- Tl$_4$TiO$_4$ (space group P4$_2$/n, No. 86): r2SCAN meta-GGA formation energy from the elements -1.55 eV atom⁻¹
- SnMoN (space group P-1, No. 2): r2SCAN+rVV10 formation energy from the elements -0.31 eV atom⁻¹
- Ba3RhAs3 (space group C2/m): r2SCAN meta-GGA formation energy from the elements -1.04 eV atom⁻¹
- Ba3Fe4Zn2As4P2 (space group I4mm): r2SCAN meta-GGA formation energy from the elements -0.76 eV atom⁻¹
- Ca$_4$SnO$_5$ (space group P2$_1$/m, No. 11): r2SCAN meta-GGA formation energy from the elements -2.82 eV atom⁻¹
- AuScTe$_3$ (space group Cmcm, No. 63): r2SCAN+rVV10 formation energy from the elements -0.68 eV atom⁻¹
- Sc2SnTe5 (space group Cm), no spin: r2SCAN+rVV10 formation energy from the elements -0.95 eV atom⁻¹
- SrCoPd (space group P2$_1$/m, No. 11): r2SCAN meta-GGA formation energy from the elements -0.36 eV atom⁻¹
- Bi$_2$Cu$_2$O$_5$ (space group P4$_2$/m, No. 84): r2SCAN+rVV10 formation energy from the elements -1.04 eV atom⁻¹
- BaCoInO4 (space group P-1): r2SCAN+U formation energy from the elements -1.94 eV atom⁻¹
- SnMoO$_5$ (space group P2$_1$, No. 4): r2SCAN+rVV10 formation energy from the elements -2.00 eV atom⁻¹
- Zr$_3$Cu$_5$ (space group P1, No. 1): r2SCAN meta-GGA formation energy from the elements -0.13 eV atom⁻¹